First-principles data

Compound & Symmetry & Theory & States at the Fermi level [per eV per atom] \\
\hline
Pt$_{3}$Pd$_{3}$Mg$_{2}$ & Pmmm, orthorhombic & r2SCAN & 1.04 \\
Ag3TeS & R-3 & r2SCAN & 0.55 \\
ZnCo & P4/nmm, tetragonal & r2SCAN & 0.60 \\
Zr3Ti2Si3 & P63/mcm & r2SCAN & 0.40 \\
FeMnV$_{6}$ & P4/mmm, tetragonal & r2SCAN & 0.78 \\
Ni$_{8}$LaCaC$_{2}$ & P6/mmm, hexagonal & r2SCAN & 0.65 \\
Sn$_{4}$CuCa & Cmcm, orthorhombic & r2SCAN & 0.44 \\
Ga$_{4}$PtLa & Cmcm, orthorhombic & r2SCAN & 0.28 \\
Sc$_{2}$Y$_{5}$ & C2/c, monoclinic & r2SCAN & 0.89 \\
Sr3Ag2Ge3 & Cmcm & r2SCAN & 0.44 \\
ScAgKTe$_{3}$ & P2$_{1}$/m, monoclinic & r2SCAN+rVV10 & 0.30 \\
BiSrBa$_{2}$O$_{6}$ & P2$_{1}$/c, monoclinic & r2SCAN & 0.43 \\
Pt$_{9}$Cr$_{2}$Mg & P4/mmm, tetragonal & r2SCAN & 0.96 \\
Pd$_{5}$LaGe$_{2}$ & Immm, orthorhombic & r2SCAN & 0.39 \\
Ba2IrZn3Sn4 & P-4m2 & r2SCAN & 0.52 \\
LiMgPb2 & P4/mmm & r2SCAN & 0.32 \\